| compound | space group | system | functional | remark | result | experiment |
|---|---|---|---|---|---|---|
| AgCd2AlSe4 | I-42m | - | r2SCAN+rVV10 | - | volume 26.3 Å³ per atom | - |
| HgAsP3 | P3m1, no. 156 | - | r2SCAN+rVV10 | - | bulk modulus 32 GPa | - |
| Sc6In2O | Fm-3m | - | DFT-r2SCAN | - | largest atomic moment 0.30 μB; magnetisation 0.24 T; size of the spin polarisation at Fermi level 74 %; lead of parallel spins over the best other order 18 meV per magnetic atom | - |
| Mg4NiO5 | R-3m, no. 166 | temperature: 300 | Boltzmann equation in r2SCAN+U | without scattering by spins | mean lattice thermal conductivity in r2SCAN+U at 300 K 24.1 W/(m K); lattice thermal conductivity in its worst direction at 300 K by the Boltzmann equation in r2SCAN+U 15.61 W/(m K); ratio of the best direction's lattice thermal conductivity to the worst's at 300 K by the Boltzmann equation in r2SCAN+U 1.82 | - |
| MgB2Se4 | I-4, no. 82 | - | DFT-HSE06 | - | computed least direct gap 3.41 eV | - |
| B5PS | P6_3mc, no. 186 | - | MPB, on r2SCAN with the gap of HSE06 | - | shortest wavelength at which a waveguide's dispersion is anomalous 601 nm | - |
| Nb5TlPb2Te2 | P4/mmm, no. 123 | - | r2SCAN+rVV10 | - | formation energy -0.16 eV per atom | - |
| BeAlB | F-43m, no. 216 | - | DFT-r2SCAN | - | shear modulus 141 GPa; Young's modulus 321 GPa | - |
| Ti2V3C5 | R-3m, no. 166 | spin-orbit: if heavy | r2SCAN with the coupling to phonons | - | Sommerfeld coefficient γ in r2SCAN, with any correction for spin-orbit coupling 15.18 mJ/(mol K²) | - |
| BaIn2Te4 | Cccm, no. 66 | - | r2SCAN+rVV10 | - | bulk modulus 24 GPa | - |
| Sr2Pt2Au | Cmce, no. 64 | - | DFT-r2SCAN | - | density 10.57 g/cm³; cohesive energy 4.54 eV/atom; states at Fermi level 0.432 per eV per atom | - |
| Ra3ThHg4 | P4/mmm, no. 123 | - | DFT-PBEsol | - | shear modulus 17 GPa; Young's modulus 45 GPa | - |
| Hg7Se2 | P-4m2 | - | r2SCAN+rVV10 | - | formation energy 0.01 eV per atom | - |
| HfSiTe | P4/nmm | - | phonons alone in r2SCAN, at 300 K | - | mean free path of electrons at 300 K in r2SCAN 17.2 nm | - |
| ZnIn2O2F4 | P4_2/mnm, no. 136 | - | r2SCAN+rVV10 | or more | hole mass in the heaviest direction 50 mₑ | - |
| ZnMoN2 | P6_3mc, no. 186 | (10-10) face | DFT-r2SCAN | - | ionization potential 3.70 eV | - |
| Co3Mn7O11 | P2_1, no. 4 | - | r2SCAN+U | - | density 4.83 g/cm³; energy above competing phases 102 meV/atom | - |
| P4S6 | P21/c | (021) surface | r2SCAN+rVV10 | - | surface energy 0.15 J/m² | - |
| zinc-blende MgTe | - | - | DFT-r2SCAN | - | density 3.73 g/cm³; energy above competing phases -525 meV/atom; cohesive energy 3.05 eV/atom | MgTe (phase not stated): density 3.86 g/cm³, cohesive energy 132 kcal/mol (four-coordinate structure) |
| LiSbO2 | C2/c, no. 15 | - | HSE06 with spin-orbit coupling where it matters, averaged at 300 K, over all directions | - | mean hole mass in HSE06 2.39 mₑ | - |
| GaAl3As4 | R3m | - | Boltzmann equation in r2SCAN | - | share of the lattice thermal conductivity that is tunnelling between modes at 300 K by the Boltzmann equation in r2SCAN 0.00 %; ratio of the best direction's lattice thermal conductivity to the worst's at 300 K by the Boltzmann equation in r2SCAN 1.56; lattice thermal conductivity in its worst direction at 300 K by the Boltzmann equation in r2SCAN 34.23 W/(m K); mean width of the phonons, as a share of their frequency, at 300 K by the Boltzmann equation in r2SCAN 0.30 %; mean lattice thermal conductivity in r2SCAN at 300 K 46.9 W/(m K) | - |
| LaSc2O4 | Cmcm, no. 63 | - | DFT-r2SCAN | - | energy above competing phases 71 meV/atom; states at Fermi level 0.20 per eV per atom | - |
| MgCoMo4O8 | F-43m, no. 216 | - | DFT-r2SCAN | - | bulk modulus 227 GPa | - |
| SrAl2C2 | P-3m1, no. 164 | wavelength: 405, thickness: 400, diameter: 20, bias: 0.8, gap: HSE06, bands: semilocal | a photodiode's simulation (drift-diffusion, with HSE06's gap and AMSET on r2SCAN's bands) | - | photodiode bandwidth 20.52 GHz; quantum efficiency at 405 nm 100 %; bandwidth-efficiency product 20.52 GHz; saturation current density 3953.9 A/cm² | - |